According to PET-OMat-S+D3(BJ) (machine-learned potential), a neutral Se vacancy defect (v_{Se}) (site 1 of 3) in Hg₂Cd₂Se₃Te (space group P1, No. 1) (32-atom host supercell, chemical potentials taken from the elemental phases) has a formation energy of 1.66 eV.
At the r²SCAN level, Mo₃NbTi₂N₆ (space group R3, No. 146) shows a density of states within about 0.4 eV of the Fermi level of 0.344 states/eV per atom.
At the r2SCANh level, substitutional Au on the Nb site (Au_{Nb}) in monoclinic NbAlO₄ (1-in-6 replacement) shows a computed widest gap near the Fermi level of 2.185 eV and a computed gap between filled and empty levels of 2.185 eV.
At the vdW-DF2 level, Ga₃In₂As₃Sb₂(010) surface (space group Cm, No. 8) (6.4-Å-thick slab) shows an ionization potential of 5.05 eV.
According to HSE06, a neutral O self-interstitial (Oᵢ) in SrH₄O₂I₂ (space group C2/m, No. 12) (27-atom host supercell, chemical potentials taken from the elemental phases) has a formation energy of 0.62 eV.
At the r2SCAN+rVV10 level, the (111) surface of vacancy-ordered double perovskite K2TiCl6 (space group Fm-3m) (5.6 Å film) shows a surface energy of 0.16 J/m2.
According to GGA-PBEsol, substitutional Ga on the W site (Ga_{W}) in scheelite-type WBaO₄ (1-in-4 replacement) has a net spin moment of the cell of 2.999 μB and a largest spin moment on one atom of 0.551 μB.
At the GGA-PBEsol level, the (110) surface of Sc2NiGa (space group P4/mmm) (9.1 Å film) shows a work function of 3.75 eV.
According to GW (G0W0@r2SCAN), NaHClBr(010) surface (space group Cm, No. 8) (6.6-Å-thick slab) (remark: doubtful) has a computed band gap of 8.17 eV.
According to optPBE-vdW, the (110) surface of TiTa2Te4 (space group C2/m) (3.5 Å film) has a density of states within about 0.2 eV of the Fermi level of 1.043 states/eV per atom, a spin polarisation near the Fermi level of 45.27 % and a largest spin moment on one atom of 1.367 μB.
At the HSE06 level, substitutional Zn on the Hg site (Zn_{Hg}) (next to 2 Se and 2 Te) in Hg₄SSe₂Te (space group Pmm2, No. 25) (1-in-16 replacement) shows a computed gap between filled and empty levels of 0.000 eV.
According to r2SCAN+D3(BJ), a sheet of N2SI2 (space group P21/c) (1 layer) has a computed band gap of 1.90 eV.